Relaxed structures from a DFT study of a Si vacancy near the interface of SiO2 on Si0.75Ge0.25(110) strained to Si

They can include metastable forms and reference structures, such as a clean host or a free molecule. Learned potentials proposed many of the starting structures, and made any amorphous part.

A periodic cell (Ge24H6O73Si127), relaxed in r2SCAN:
230
Lattice="10.8886 0 0 0 11.5491 0 -0.1192 0.8476 31.2664" pbc="T T T"
Si 1.491 4.083 0.543
Si 1.494 0.316 0.604
Si 7.942 2.168 0.634
Si 7.983 6.087 0.597
Si 1.481 7.895 0.643
Si 2.862 6.022 0.677
Si 2.74 9.883 0.695
Si 2.893 2.204 0.781
Si 6.699 4.146 0.831
Si 6.717 8.037 0.823
Si 8.074 9.941 0.803
Si 6.641 0.227 0.868
Si 9.508 6.046 2.448
Si 0.021 0.32 2.501
Si 9.511 2.22 2.454
Si 0.03 4.141 2.465
Ge 0.036 7.968 2.566
Si 9.556 9.941 2.611
Si 4.037 6.055 2.713
Si 4.008 9.918 2.686
Si 5.363 0.265 2.797
Si 4.059 2.197 2.79
Ge 5.423 4.138 2.81
Ge 5.41 8.002 2.781
Si 1.264 0.3 4.537
Si 8.186 2.223 4.47
Si 1.307 4.19 4.498
Si 8.227 6.073 4.49
Si 6.812 0.318 4.625
Si 2.693 6.075 4.617
Si 1.323 7.972 4.61
Ge 2.671 9.93 4.633
Ge 8.21 9.93 4.6
Ge 2.639 2.23 4.654
Si 6.881 4.159 4.66
Si 6.846 7.973 4.659
Si -0.004 0.287 6.509
Ge 9.5 2.213 6.484
Ge 0.015 4.193 6.51
Si 4.112 6.085 6.522
Si 9.529 6.129 6.467
Si 5.493 0.301 6.572
Ge 4.111 2.252 6.597
Si 5.505 4.189 6.565
Si 0.01 8.02 6.559
Si 5.468 8.013 6.565
Si 4.115 9.941 6.559
Si 9.545 9.931 6.579
Ge 8.166 6.117 8.434
Ge 1.389 0.326 8.468
Si 6.834 0.324 8.501
Si 8.168 2.249 8.478
Si 2.749 2.277 8.545
Si 1.38 4.163 8.499
Si 6.814 4.16 8.505
Ge 2.765 6.104 8.509
Si 1.382 8.049 8.489
Si 6.79 8.061 8.515
Si 2.782 9.931 8.503
Si 8.188 9.953 8.502
Si 0.014 0.345 10.435
Si 9.54 2.264 10.403
Si 0.045 4.16 10.437
Ge 9.592 6.127 10.413
Si 0.069 8.081 10.449
Si 9.571 9.969 10.413
Ge 5.468 0.34 10.471
Si 4.064 2.274 10.483
Ge 5.473 4.195 10.484
Si 4.129 6.154 10.476
Si 5.485 8.054 10.473
Si 4.092 9.933 10.468
Si 1.398 0.342 12.352
Si 6.86 0.368 12.425
Si 2.729 2.277 12.414
Si 8.213 2.293 12.35
Si 1.376 4.201 12.391
Si 6.839 4.18 12.446
Ge 2.754 6.146 12.433
Ge 8.202 6.131 12.413
Si 1.367 8.089 12.428
Si 6.815 8.072 12.415
Si 2.753 9.981 12.407
Ge 8.24 9.969 12.394
Si 4.123 2.266 14.313
Ge 9.631 2.362 14.279
Si 4.108 9.985 14.348
Ge 0.06 11.873 14.332
Si 5.473 11.912 14.329
Si 5.481 4.173 14.373
Si 0.139 4.306 14.389
Ge 4.183 6.19 14.439
Si 9.559 6.159 14.374
Si 0.049 8.04 14.39
Si 5.542 8.129 14.383
Si 9.559 9.936 14.39
Ge 8.044 6.221 16.249
Si 8.098 9.933 16.233
Si 6.866 11.915 16.223
Si 2.837 2.28 16.266
Ge 8.269 2.302 16.265
Si 6.793 4.201 16.315
Si 1.679 4.324 16.253
Si 2.695 9.982 16.268
Si 1.41 11.951 16.302
Ge 1.383 7.983 16.424
Si 6.572 8.171 16.48
Si 3.07 6.256 16.573
Si 9.801 2.318 18.112
Si 0.265 4.239 18.058
Si 9.527 5.937 18.06
Si 9.444 9.963 18.127
Si 4.158 2.283 18.212
Si 3.94 10.294 18.196
Si 0.029 11.79 18.208
Si 5.569 11.925 18.166
Si 10.688 7.973 18.272
Si 5.572 4.162 18.353
Si 4.424 6.171 18.802
H 3.253 2.186 19.398
O 8.831 2.662 19.396
O 8.651 5.424 19.381
O 1.026 4.365 19.534
O 8.566 10.07 19.521
O 6.442 11.683 19.526
O 0.911 11.56 19.588
O 6.536 3.877 19.661
O 3.117 5.97 19.744
O 3.209 10.324 19.664
O 5.41 7.135 19.76
Si 8.116 4 19.953
Si 7.336 10.64 20.382
Si 1.861 5.335 20.524
Si 0.296 7.949 20.55
Si 1.839 10.642 20.539
O 1.232 9.214 20.95
O 6.465 9.349 20.853
O 0.949 6.548 21.068
Si 5.794 7.899 21.159
H 9.893 8.101 21.247
O 8.419 3.947 21.506
O 7.914 11.555 21.58
O 2.383 4.479 21.777
O 2.009 11.439 21.921
O 4.42 8.16 21.989
O 6.763 7.056 22.203
O 3.049 2.071 22.642
O 4.885 3.949 22.571
Si 3.294 3.658 22.795
O 6.515 1.928 22.912
O 9.059 6.123 22.91
Si 7.588 0.723 22.988
Si 8.725 4.531 22.951
Si 2.039 0.928 23.163
Si 7.916 7.181 23.379
O 8.2 8.787 23.521
O 0.628 1.597 23.604
Si 6.036 3.333 23.55
O 9.971 3.718 23.556
Si 4.295 8.273 23.597
O 8.944 1.262 23.663
O 7.331 4.283 23.761
O 6.901 11.128 23.877
O 3.043 9.191 23.997
Si 10.142 2.22 24.164
O 4.034 6.793 24.219
O 5.665 8.882 24.215
O 2.91 4.013 24.334
Si 7.091 9.624 24.391
O 2.608 11.712 24.474
O 0.678 10.053 24.907
O 5.33 3.189 25.014
O 7.759 6.774 24.975
H 0.243 9.2 24.976
Si 2.285 10.212 25.003
Si 3.913 3.741 25.587
O 10.03 2.409 25.781
Si 3.575 6.625 25.769
O 1.967 6.837 25.886
O 7.514 9.761 25.948
O 10.245 7.107 26.073
Si 8.759 6.42 26.215
O 9.039 4.822 26.287
O 4.044 5.18 26.332
H 6.723 12.154 26.45
O 2.812 9.977 26.52
O 3.299 2.628 26.561
O 4.319 7.801 26.58
Si 9.414 3.377 26.929
Si 0.74 6.981 26.924
Si 6.754 10.79 26.973
O 5.263 10.241 27.175
Si 4.029 9.232 27.282
O 8.075 2.768 27.616
O 8.095 6.992 27.571
O 1.359 1.284 27.787
O 0.753 5.744 27.935
O 0.967 8.278 27.851
Si 2.631 2.256 27.971
O 10.439 3.524 28.182
O 7.468 10.786 28.423
O 9.848 11.99 28.531
O 2.133 3.622 28.695
O 9.671 9.386 28.728
Si 0.728 4.417 28.83
O 3.825 8.855 28.847
O 3.696 1.47 28.906
O 7.363 4.938 28.914
Si 7.423 3.339 28.985
Si 7.413 6.537 28.958
Si 0.353 9.15 29.048
Si 0.52 12.095 28.951
O 5.898 2.832 29.072
O 5.91 7.143 29.059
O 1.101 10.588 29.11
Si 8.918 10.775 29.085
Si 4.761 7.976 29.845
Si 4.783 2.067 29.941
O 8.315 6.98 30.248
O 8.29 2.901 30.297
O 0.646 1.307 30.381
O 0.503 4.798 30.389
O 0.505 8.486 30.512
O 3.797 6.96 30.662
O 8.845 10.908 30.688
O 5.514 0.919 30.812
O 5.514 8.999 30.844
H 3.564 10.75 30.821
O 3.998 3.08 30.928
H 5.599 5.032 30.987

A periodic cell (Ge24H6O73Si127), relaxed in r2SCAN:
230
Lattice="10.8886 0 0 0 11.5491 0 -0.1192 0.8476 31.2664" pbc="T T T"
Si 1.512 0.316 0.594
Si 1.509 4.075 0.554
Si 7.988 6.081 0.639
Si 1.477 7.897 0.633
Si 7.947 2.167 0.655
Si 2.864 6.021 0.669
Si 2.746 9.877 0.685
Si 2.907 2.197 0.795
Si 6.699 4.141 0.837
Si 6.738 8.043 0.831
Si 8.1 9.947 0.8
Si 6.656 0.221 0.884
Si 0.027 0.309 2.484
Si 9.522 2.209 2.452
Si 0.035 4.13 2.459
Si 9.521 6.037 2.46
Ge 0.045 7.96 2.561
Si 9.567 9.93 2.609
Si 4.036 6.06 2.698
Si 4.007 9.911 2.676
Si 5.363 0.253 2.796
Si 4.064 2.186 2.796
Ge 5.409 4.135 2.795
Ge 5.414 8.003 2.775
Si 8.182 2.209 4.449
Si 1.263 0.285 4.52
Si 1.309 4.178 4.482
Si 8.224 6.061 4.479
Si 6.812 0.303 4.614
Ge 2.63 2.215 4.644
Si 6.879 4.147 4.627
Si 2.688 6.067 4.591
Si 1.323 7.962 4.599
Si 6.847 7.962 4.649
Ge 2.668 9.918 4.618
Ge 8.209 9.918 4.587
Si 9.524 6.114 6.447
Si -0.013 0.268 6.484
Si 5.484 0.282 6.55
Ge 9.495 2.194 6.455
Ge 0.004 4.175 6.481
Si 5.495 4.17 6.516
Si 4.109 6.069 6.477
Si -0.001 8.007 6.535
Si 5.46 7.998 6.543
Si 4.11 9.924 6.538
Ge 4.105 2.233 6.574
Si 9.537 9.915 6.562
Ge 1.377 0.298 8.44
Si 8.155 2.222 8.437
Si 6.809 4.137 8.436
Ge 2.744 6.085 8.438
Ge 8.152 6.1 8.399
Si 6.822 0.3 8.472
Si 2.735 2.25 8.511
Si 1.368 4.138 8.458
Si 1.369 8.032 8.455
Si 6.777 8.043 8.491
Si 2.769 9.909 8.473
Si 8.173 9.933 8.477
Si 0.002 0.309 10.405
Ge 5.452 0.302 10.434
Si 4.055 2.24 10.437
Si 9.531 2.223 10.351
Si 0.017 4.129 10.381
Ge 5.449 4.17 10.38
Si 4.112 6.13 10.379
Ge 9.58 6.11 10.368
Si 5.46 8.034 10.438
Si 0.049 8.068 10.408
Si 4.067 9.912 10.44
Si 9.544 9.943 10.391
Si 8.174 2.231 12.268
Si 6.844 4.138 12.293
Si 1.352 4.16 12.317
Ge 2.701 6.123 12.285
Si 1.369 11.871 12.335
Si 2.712 2.246 12.357
Ge 8.175 6.114 12.35
Si 6.768 8.041 12.392
Si 1.355 8.079 12.375
Ge 8.225 9.917 12.386
Si 2.74 9.968 12.388
Si 6.832 11.865 12.391
Ge 9.525 2.319 14.221
Si 5.477 4.148 14.163
Ge 4.148 6.128 14.22
Si 4.09 2.247 14.258
Si 0.036 4.231 14.26
Si 9.569 6.147 14.284
Si 4.085 9.976 14.343
Ge 0.005 11.855 14.311
Si 5.454 11.902 14.302
Si 0.103 7.991 14.372
Si 5.497 8.09 14.373
Si 9.565 9.886 14.385
Si 1.46 4.117 16.136
Si 6.721 4.323 16.113
Si 2.773 2.177 16.208
Ge 8.175 2.386 16.229
Ge 8.088 6.26 16.154
Si 8.083 9.935 16.214
Si 6.855 11.932 16.198
Si 3.025 5.845 16.289
Si 2.662 9.937 16.271
Si 1.309 11.898 16.322
Ge 1.498 7.841 16.423
Si 6.565 8.156 16.464
Si 4.883 4.759 17.525
Si 9.529 6.028 18.027
Si 5.565 0.534 18.142
Si 4.188 2.514 18.067
Si 0.26 4.302 18.122
Si 9.436 10.011 18.116
Si 9.584 2.5 18.191
Si 10.742 8.021 18.215
Si 3.824 10.542 18.181
Si 10.772 11.937 18.259
O 8.352 2.94 19.237
H 3.335 2.457 19.293
O 8.514 5.667 19.292
O 1.326 4.494 19.396
O 8.547 10.065 19.512
O 6.416 11.696 19.49
O 3.098 10.575 19.641
O 0.767 11.748 19.649
Si 5.279 5.549 19.65
Si 7.993 4.318 20.025
O 5.756 7.065 20.037
O 3.769 5.375 20.216
O 6.396 4.502 20.267
Si 0.526 7.917 20.442
Si 7.352 10.711 20.374
Si 2.195 5.253 20.543
Si 1.728 10.803 20.541
O 1.586 6.726 20.774
O 1.155 9.347 20.879
O 6.536 9.45 20.99
H 10.207 7.708 21.262
O 8.808 4.178 21.4
Si 5.952 7.984 21.35
O 7.95 11.689 21.518
O 2.17 4.407 21.925
O 1.925 11.512 21.961
O 4.518 8.223 22.075
O 6.868 7.164 22.428
O 4.793 4.004 22.587
O 6.511 2.015 22.846
O 3.066 2.067 22.772
Si 7.59 0.814 22.942
Si 3.223 3.667 22.889
Si 8.826 4.647 22.928
O 9.179 6.234 23.055
Si 2.007 0.949 23.238
Si 6.032 3.429 23.478
O 7.334 4.391 23.538
O 8.928 1.355 23.646
Si 8.032 7.27 23.559
O 0.614 1.651 23.665
O 9.971 3.79 23.655
Si 4.358 8.327 23.679
O 8.296 8.876 23.709
O 6.919 11.202 23.82
O 3.067 9.201 24.051
Si 10.126 2.275 24.206
O 4.12 6.832 24.282
O 5.704 8.982 24.31
O 2.924 4.045 24.44
Si 7.124 9.747 24.457
O 2.551 11.698 24.534
O 5.42 3.3 24.989
H 0.245 9.133 25.037
O 0.672 9.99 24.967
O 7.797 6.796 25.107
Si 2.272 10.191 25.058
Si 4.003 3.782 25.632
O 10.015 2.395 25.824
Si 3.652 6.656 25.828
O 2.043 6.864 25.944
O 7.512 9.966 26.009
O 10.308 7.088 26.099
Si 8.826 6.417 26.306
O 9.065 4.817 26.358
O 4.126 5.213 26.394
H 6.571 0.743 26.529
O 3.449 2.631 26.604
O 4.389 7.844 26.627
O 2.819 9.976 26.571
Si 9.432 3.364 26.982
Si 0.797 6.977 26.962
Si 6.705 10.933 27.048
Si 4.045 9.257 27.341
O 5.258 10.293 27.288
O 8.088 2.762 27.657
O 8.195 7.012 27.664
O 1.422 1.286 27.758
O 0.802 5.724 27.949
O 0.965 8.273 27.895
Si 2.699 2.25 27.971
O 10.478 3.5 28.214
O 7.472 10.945 28.47
O 9.89 12.044 28.524
O 2.182 3.613 28.688
O 9.659 9.449 28.712
Si 0.774 4.396 28.841
O 3.722 1.444 28.934
O 7.378 4.942 28.933
O 3.819 8.838 28.891
Si 0.568 12.118 28.93
Si 7.43 3.344 29.016
Si 7.449 6.54 29.009
O 5.905 2.839 29.096
O 5.948 7.153 29.082
Si 0.332 9.179 29.056
O 1.113 10.6 29.102
Si 8.939 10.853 29.091
Si 4.782 7.966 29.868
Si 4.802 2.059 29.965
O 8.301 2.903 30.321
O 8.346 6.967 30.302
O 0.703 1.333 30.356
O 0.538 4.779 30.395
O 0.459 8.523 30.525
O 3.827 6.935 30.675
O 8.889 10.957 30.699
O 5.535 0.909 30.826
H 3.573 10.744 30.813
O 4.013 3.074 30.944
O 5.527 9 30.859
H 5.625 5.028 30.971

A periodic cell (Ge24H6O73Si127), relaxed in r2SCAN:
230
Lattice="10.8886 0 0 0 11.5491 0 -0.1192 0.8476 31.2664" pbc="T T T"
Si 1.498 4.055 0.549
Si 1.507 0.304 0.587
Si 7.98 6.072 0.648
Si 1.477 7.884 0.625
Si 7.943 2.157 0.655
Si 2.857 6.002 0.663
Si 2.743 9.867 0.678
Si 2.901 2.185 0.795
Si 6.692 4.13 0.835
Si 6.732 8.036 0.827
Si 8.099 9.938 0.799
Si 6.652 0.211 0.88
Si 9.516 2.203 2.45
Si 0.021 0.302 2.476
Si 0.027 4.123 2.455
Si 9.516 6.033 2.462
Ge 0.04 7.955 2.551
Si 9.561 9.925 2.609
Si 4.028 6.053 2.692
Si 4 9.906 2.671
Si 5.358 0.246 2.793
Si 4.059 2.178 2.794
Ge 5.4 4.128 2.789
Ge 5.406 7.998 2.77
Si 8.175 2.207 4.444
Si 1.255 0.283 4.512
Si 1.302 4.176 4.476
Si 8.217 6.061 4.477
Si 6.806 0.302 4.611
Ge 2.622 2.213 4.639
Si 6.873 4.146 4.617
Si 2.679 6.066 4.583
Si 1.315 7.962 4.59
Si 6.839 7.961 4.644
Ge 2.66 9.917 4.611
Ge 8.201 9.916 4.584
Ge 9.488 2.196 6.449
Si 9.517 6.118 6.444
Si -0.021 0.271 6.476
Si 5.475 0.287 6.544
Ge -0.004 4.178 6.475
Si 5.487 4.174 6.5
Si 4.101 6.073 6.467
Si -0.01 8.011 6.525
Si 5.452 8.001 6.536
Si 4.103 9.928 6.531
Ge 4.096 2.237 6.569
Si 9.529 9.918 6.557
Ge 1.369 0.306 8.431
Si 8.147 2.23 8.428
Si 6.803 4.145 8.415
Ge 2.734 6.095 8.425
Ge 8.145 6.109 8.394
Si 1.36 8.041 8.444
Si 6.811 0.309 8.467
Si 2.725 2.259 8.506
Si 1.359 4.148 8.453
Si 6.769 8.051 8.484
Si 2.761 9.917 8.464
Si 8.163 9.942 8.47
Si 9.524 2.235 10.342
Ge 5.438 4.182 10.35
Si -0.007 0.322 10.395
Ge 5.44 0.315 10.428
Si 4.045 2.255 10.432
Si 0.007 4.143 10.375
Si 4.104 6.144 10.361
Ge 9.571 6.124 10.366
Si 5.453 8.047 10.431
Si 0.038 8.084 10.396
Si 4.058 9.923 10.43
Si 9.533 9.958 10.382
Si 1.363 0.342 12.322
Si 8.165 2.245 12.256
Si 1.339 4.18 12.313
Si 6.838 4.153 12.251
Ge 2.689 6.144 12.262
Ge 8.163 6.132 12.348
Si 6.819 0.335 12.385
Si 2.701 2.265 12.353
Si 1.342 8.098 12.362
Si 6.762 8.063 12.387
Ge 8.218 9.942 12.379
Si 2.73 9.987 12.376
Si 5.463 4.163 14.102
Ge 9.515 2.332 14.211
Ge 4.137 6.147 14.191
Si 4.077 2.268 14.256
Si 0.012 4.25 14.253
Si 9.544 6.169 14.293
Si 4.07 10.009 14.333
Ge 0.021 11.89 14.311
Si 5.45 11.929 14.303
Si 0.085 8.011 14.356
Si 5.478 8.12 14.363
Si 9.573 9.922 14.371
Si 6.71 4.316 16.037
Si 1.433 4.133 16.128
Si 2.795 2.225 16.236
Ge 8.178 2.41 16.226
Si 2.984 5.861 16.24
Ge 8.055 6.276 16.17
Si 8.101 9.993 16.199
Si 6.842 11.968 16.211
Si 2.647 9.972 16.255
Si 1.313 11.945 16.333
Ge 1.493 7.871 16.387
Si 6.583 8.227 16.432
Si 4.874 4.801 17.429
Si 9.527 6.076 18.034
Si 4.208 2.571 18.131
Si 0.273 4.355 18.138
Si 9.447 10.041 18.109
Si 5.54 0.534 18.159
Si 9.566 2.567 18.213
Si 10.759 8.055 18.189
Si 3.836 10.504 18.164
Si 10.763 11.987 18.274
O 5.514 5.967 18.421
O 8.31 3.051 19.224
H 3.317 2.493 19.329
O 8.54 5.771 19.34
O 1.388 4.566 19.375
O 8.549 10.039 19.497
O 6.377 11.612 19.496
O 3.081 10.536 19.618
O 0.782 11.792 19.649
Si 5.401 5.879 20.035
Si 8.021 4.415 20.066
O 3.837 5.452 20.225
O 6.453 4.661 20.427
Si 0.531 7.933 20.424
Si 7.301 10.588 20.35
Si 2.253 5.313 20.538
Si 1.728 10.814 20.525
O 1.636 6.783 20.766
O 6.514 9.242 20.841
O 1.097 9.384 20.875
H 10.214 7.669 21.232
O 8.902 4.215 21.395
Si 5.904 7.813 21.354
O 7.849 11.525 21.553
O 2.215 4.447 21.909
O 1.958 11.51 21.949
O 4.499 8.204 22.09
O 6.844 7.113 22.504
O 4.815 3.992 22.582
O 6.499 1.967 22.828
O 3.055 2.082 22.757
Si 7.571 0.757 22.939
Si 3.239 3.677 22.881
Si 8.866 4.634 22.94
O 9.189 6.226 23.102
Si 2.022 0.941 23.229
O 8.941 1.338 23.548
Si 6.052 3.392 23.463
O 7.369 4.333 23.518
Si 8.028 7.245 23.608
O 0.62 1.614 23.674
O 10.003 3.768 23.666
Si 4.344 8.318 23.695
O 8.277 8.854 23.746
O 6.94 11.205 23.918
O 3.041 9.177 24.063
Si 10.12 2.237 24.185
O 4.122 6.82 24.294
O 5.68 8.992 24.326
O 2.947 4.047 24.434
Si 7.112 9.724 24.504
O 2.586 11.692 24.52
O 5.438 3.275 24.977
O 0.671 10.028 24.98
O 7.783 6.764 25.146
H 0.232 9.179 25.065
Si 2.276 10.197 25.063
Si 4.025 3.767 25.624
O 9.962 2.337 25.802
Si 3.661 6.634 25.841
O 2.05 6.817 25.963
O 10.31 7.058 26.097
O 7.491 9.906 26.063
Si 8.833 6.385 26.326
O 9.069 4.784 26.359
O 4.157 5.193 26.396
H 6.576 12.256 26.55
O 3.46 2.615 26.59
O 4.384 7.833 26.635
O 2.822 9.973 26.575
Si 9.422 3.323 26.971
Si 0.795 6.952 26.967
Si 6.698 10.903 27.087
O 5.246 10.279 27.337
Si 4.034 9.241 27.356
O 1.427 1.27 27.742
O 8.08 2.739 27.662
O 8.22 6.988 27.686
O 0.963 8.263 27.879
Si 2.703 2.237 27.956
O 0.773 5.714 27.972
O 10.488 3.457 28.187
O 7.47 10.931 28.505
O 9.893 12.031 28.522
O 2.183 3.604 28.666
O 9.661 9.438 28.713
Si 0.765 4.367 28.834
O 3.721 1.434 28.927
O 7.376 4.927 28.936
O 3.798 8.805 28.9
Si 0.573 12.106 28.918
Si 7.427 3.329 29.019
Si 7.452 6.524 29.02
Si 0.336 9.166 29.046
O 5.901 2.829 29.099
O 5.951 7.141 29.082
O 1.117 10.587 29.091
Si 8.946 10.841 29.102
Si 4.777 7.944 29.87
Si 4.795 2.049 29.964
O 0.713 1.324 30.342
O 8.3 2.889 30.322
O 8.345 6.952 30.313
O 0.526 4.732 30.392
O 0.465 8.507 30.514
O 3.831 6.907 30.679
O 8.911 10.946 30.711
O 5.526 0.899 30.826
H 3.57 10.736 30.808
O 4.003 3.064 30.94
O 5.519 8.986 30.857
H 5.624 5.018 30.964

A periodic cell (Ge24H6O73Si127, charge +1, net moment 1 μB), relaxed in r2SCAN:
230
Lattice="10.8886 0 0 0 11.5491 0 -0.1192 0.8476 31.2664" pbc="T T T"
Si 1.514 0.311 0.592
Si 1.508 4.069 0.556
Si 7.99 6.079 0.639
Si 1.48 7.893 0.629
Si 7.947 2.163 0.657
Si 2.863 6.015 0.668
Si 2.748 9.873 0.679
Si 2.905 2.194 0.799
Si 6.702 4.138 0.837
Si 6.74 8.04 0.831
Si 8.101 9.945 0.798
Si 6.657 0.217 0.884
Si 0.03 0.301 2.482
Si 9.525 2.201 2.451
Si 0.036 4.122 2.459
Si 9.525 6.031 2.457
Ge 0.048 7.953 2.557
Si 9.572 9.923 2.605
Si 4.04 6.053 2.696
Si 4.009 9.904 2.672
Si 5.364 0.245 2.796
Si 4.069 2.179 2.796
Ge 5.411 4.128 2.794
Ge 5.416 7.996 2.773
Si 8.185 2.199 4.445
Si 1.267 0.275 4.516
Si 1.315 4.168 4.477
Si 8.228 6.052 4.473
Si 6.818 0.293 4.61
Ge 2.633 2.205 4.641
Si 6.884 4.137 4.623
Si 2.692 6.057 4.586
Si 1.328 7.953 4.593
Si 6.853 7.953 4.642
Ge 2.67 9.908 4.613
Ge 8.214 9.908 4.581
Ge 9.502 2.182 6.448
Si 9.533 6.102 6.436
Si -0.007 0.256 6.48
Si 5.488 0.27 6.542
Ge 0.01 4.162 6.473
Si 5.5 4.157 6.509
Si 4.116 6.057 6.469
Si 0.006 7.994 6.529
Si 5.464 7.986 6.532
Si 4.115 9.912 6.531
Ge 4.111 2.22 6.567
Si 9.546 9.902 6.554
Ge 1.385 0.284 8.435
Si 8.163 2.207 8.428
Si 1.376 4.123 8.448
Si 6.818 4.121 8.426
Ge 2.751 6.069 8.429
Ge 8.158 6.085 8.382
Si 1.378 8.017 8.449
Si 6.832 0.284 8.46
Si 2.743 2.234 8.505
Si 6.787 8.029 8.474
Si 2.776 9.895 8.467
Si 8.182 9.919 8.468
Si 9.538 2.205 10.342
Ge 9.59 6.093 10.346
Si 0.009 0.293 10.402
Ge 5.466 0.283 10.42
Si 4.07 2.219 10.426
Si 0.022 4.11 10.367
Ge 5.46 4.149 10.37
Si 4.124 6.111 10.366
Si 5.468 8.017 10.416
Si 0.055 8.053 10.401
Si 4.078 9.896 10.431
Si 9.552 9.928 10.382
Si 2.73 2.224 12.344
Si 8.191 2.209 12.265
Si 1.37 4.13 12.292
Si 6.854 4.114 12.286
Ge 2.699 6.104 12.261
Ge 8.188 6.088 12.328
Si 1.382 11.855 12.331
Si 6.789 8.021 12.36
Si 1.362 8.066 12.368
Ge 8.236 9.906 12.381
Si 2.75 9.951 12.38
Si 6.84 11.849 12.38
Ge 9.539 2.299 14.225
Si 5.483 4.128 14.152
Si 0.081 4.189 14.244
Ge 4.122 6.083 14.206
Si 9.633 6.102 14.22
Si 4.088 2.233 14.258
Si 5.444 8.057 14.297
Si 4.083 9.98 14.345
Ge 0.036 11.845 14.325
Si 5.46 11.895 14.288
Si 0.121 7.975 14.373
Si 9.591 9.875 14.374
Si 6.715 4.295 16.106
Ge 8.206 6.127 16.105
Si 2.795 2.179 16.226
Ge 8.18 2.372 16.228
Si 1.46 4.105 16.154
Si 6.83 8.066 16.16
Si 8.129 9.988 16.223
Si 6.83 11.939 16.197
Si 3.023 5.837 16.292
Si 2.659 9.905 16.277
Ge 1.486 7.818 16.441
Si 1.321 11.898 16.375
Si 4.901 4.808 17.528
Si 9.551 6.018 18.049
Si 5.553 0.599 18.146
Si 4.206 2.581 18.081
Si 0.266 4.289 18.147
Si 9.435 10.006 18.147
Si 9.559 2.509 18.203
Si 10.738 8.018 18.238
Si 3.666 10.774 18.165
Si 10.734 11.953 18.297
O 8.325 2.951 19.238
H 3.354 2.51 19.306
O 8.483 5.673 19.266
O 1.333 4.48 19.412
O 8.517 10.056 19.517
O 6.372 11.657 19.471
O 3.009 10.77 19.635
Si 5.275 5.574 19.668
O 0.638 11.785 19.739
Si 7.98 4.332 20.033
O 5.744 7.096 20.034
O 3.761 5.388 20.208
O 6.385 4.521 20.278
Si 7.329 10.714 20.386
Si 0.532 7.928 20.467
Si 2.193 5.252 20.561
Si 1.656 10.862 20.591
O 1.574 6.723 20.778
O 1.195 9.355 20.853
O 6.516 9.461 21.007
H 10.218 7.751 21.298
O 8.816 4.207 21.39
Si 5.935 7.994 21.372
O 7.928 11.718 21.497
O 2.172 4.411 21.938
O 1.863 11.523 22.021
O 4.498 8.227 22.084
O 6.858 7.168 22.43
O 4.789 4.011 22.589
O 6.511 2.032 22.844
O 3.063 2.068 22.777
Si 7.588 0.831 22.938
Si 3.224 3.668 22.906
Si 8.824 4.667 22.928
O 9.174 6.255 23.045
Si 1.998 0.972 23.287
Si 6.031 3.443 23.482
O 7.328 4.411 23.523
O 8.937 1.365 23.622
Si 8.025 7.283 23.566
O 0.619 1.691 23.705
O 9.961 3.807 23.656
Si 4.343 8.339 23.694
O 8.285 8.889 23.705
O 6.921 11.212 23.807
O 3.057 9.221 24.063
Si 10.113 2.295 24.217
O 4.11 6.843 24.289
O 5.697 8.997 24.304
O 2.927 4.044 24.454
Si 7.117 9.761 24.458
O 2.554 11.716 24.569
O 5.425 3.312 24.993
O 0.666 10.016 24.978
O 7.795 6.804 25.108
H 0.227 9.172 25.109
Si 2.266 10.205 25.083
Si 4.009 3.788 25.647
O 9.986 2.401 25.829
Si 3.649 6.662 25.839
O 2.04 6.862 25.954
O 7.502 9.983 26.007
O 10.305 7.09 26.101
Si 8.822 6.424 26.312
O 9.053 4.823 26.362
O 4.132 5.22 26.402
H 6.551 0.752 26.536
O 3.46 2.634 26.615
O 4.387 7.852 26.63
O 2.812 9.978 26.591
Si 9.416 3.371 26.991
Si 0.792 6.978 26.969
Si 6.696 10.943 27.056
O 5.254 10.294 27.303
Si 4.041 9.259 27.356
O 8.075 2.764 27.663
O 8.19 7.019 27.667
O 1.421 1.289 27.757
O 0.96 8.28 27.893
Si 2.697 2.253 27.977
O 0.791 5.729 27.96
O 10.47 3.502 28.217
O 7.471 10.955 28.473
O 9.89 12.05 28.524
O 2.177 3.617 28.689
O 9.656 9.454 28.713
Si 0.767 4.396 28.845
O 3.716 1.445 28.944
O 7.381 4.945 28.941
O 3.813 8.831 28.902
Si 0.567 12.121 28.93
Si 7.423 3.347 29.023
Si 7.449 6.543 29.013
O 5.898 2.846 29.103
O 5.947 7.152 29.086
Si 0.328 9.182 29.057
O 1.111 10.603 29.107
Si 8.938 10.859 29.091
Si 4.78 7.96 29.874
Si 4.798 2.059 29.971
O 8.297 2.9 30.324
O 8.347 6.971 30.304
O 0.703 1.336 30.357
O 0.532 4.774 30.401
O 0.456 8.521 30.526
O 3.83 6.924 30.68
O 8.891 10.96 30.7
O 5.534 0.909 30.83
H 3.579 10.74 30.812
O 5.524 8.995 30.866
O 4.013 3.075 30.953
H 5.624 5.024 30.975
